tetragonal Co2NiAl in I-4m2, tetragonal | LDA | net spin moment 0.60 μ_B/atom
γ-Ba4Ta2O9 in P63/m, hexagonal, barium-site hafnium (HfBa) (site 2 of 3), 1 of 8 replaced | HSE06 (remark: doubtful: the moment doesn't fit the electron count, so bands are partly filled on this k-mesh) | calculated widest band gap in the vicinity of the Fermi level 4.072 eV | calculated HOMO-LUMO energy gap ΔEHL 0.000 eV | net magnetic moment of the simulation cell (spin only) 1.5 μB | largest single-site spin moment (m_max) 0.370 μB
rhombohedral Cu3TaS3Te in R3m, rhombohedral, neutral tantalum self-interstitial (Ta_i), 32-atom host supercell | r2SCAN | net magnetic moment of the simulation cell (spin only) 1 μB | largest single-site spin moment (m_max) 0.361 μB
orthorhombic PtAlO4 in Pmmm, orthorhombic | r2SCAN | unit-cell edge length a 3.034 Å | unit-cell edge length b 6.303 Å | c-axis lattice parameter 6.308 Å | mass density 7.875 g/cc | mean nearest-neighbour distance 1.917 Å | average distance from Pt to its 6 nearest neighbors 1.956 Å
cubic SiN2 in Pa-3, cubic, silicon-site chromium (CrSi), 1 of 16 replaced | HSE06 | calculated widest band gap in the vicinity of the Fermi level 1.419 eV | calculated HOMO-LUMO energy gap ΔEHL 1.419 eV | net magnetic moment of the simulation cell (spin only) 2 μB | largest single-site spin moment (m_max) 1.903 μB
Ag3SeF2 in Immm | HSE03+SOC | calculated band-gap energy 0.00 eV
tetragonal MnSe (manganese monoselenide) in I-4m2, tetragonal, manganese-site iron (FeMn), 1 of 16 replaced | AM05 (remark: doubtful: it includes the strain energy of another functional's geometry) | energy of substitution 0.88 eV
orthorhombic La2CoO4 in Cmce, neutral O vacancy (6-fold site), 28-atom cell, from the pure elements | r2SCAN | defect formation enthalpy ΔHf 4.42 eV